First-principles data

* SrCu<sub>3</sub>O<sub>4</sub> (Pm-3n), Cu-site In (InCu), 1-in-12 replacement: DFT-HSE06 density of states within about 0.4 eV of the Fermi energy 0.274 states/eV per atom
* Au<sub>2</sub>Sn (I4/mmm), (101) slab, film thickness 13.6 Å: DFT-r2SCAN surface energy 0.57 J m-2
* ordered SnS<sub>1.8</sub>Se<sub>0.2</sub> (P3m1), Sn-site In (InSn) (site 5 of 5), 1-in-15 replacement: r2SCAN+D3(BJ) (remark: doubtful) unit cell dimension c 29.85 Å
* HfV<sub>3</sub>Ga<sub>2</sub>N<sub>2</sub> (P3m1): r2SCAN-L density of states within about 0.4 eV of the Fermi energy 0.694 states/eV per atom
* LaYAgZn (P4mm): SOGGA density of states within about 0.4 eV of the Fermi energy 0.944 states/eV per atom
* Fe<sub>5</sub>Ir (Cmmm), (010) slab, film thickness 4.3 Å: DFT-PBEsol surface energy 3.00 J m-2
* monoclinic WO<sub>3</sub> (P2<sub>1</sub>/c), W-site Mg (MgW) (site 1 of 2), 1-in-8 replacement: DFT-PBEsol substitutional energy 8.29 eV
* Pd3Rh4PtAg4 (Cm): MACE-MPA-0 (machine-learned potential) incompressibility 148 GPa
* Mg<sub>2</sub>VBr<sub>6</sub> (C2/m), sheet, number of layers: 2: r2SCAN+D3(BJ) average nearest-neighbour interatomic distance 2.650 Å, out-of-plane distance between the outermost atoms 9.277 Å, average spacing between neighboring layers 6.268 Å
* CuNiIrS4 (Imma), Mn substituting for Ni, 1 in 4: DFT-r2SCAN (remark: doubtful: the cell isn't fully relaxed) substitutional energy -1.27 eV
* La4Pt3Zn (Pmm2), neutral Pt vacancy (site 3 of 3), 32-atom cell: DFT-r2SCAN density of states within about 0.4 eV of the Fermi energy 0.816 states/eV per atom
* ordered Ta<sub>0.75</sub>Nb<sub>0.25</sub>W (Pmmm): MS-B86bl density of states within about 0.4 eV of the Fermi energy 0.740 states/eV per atom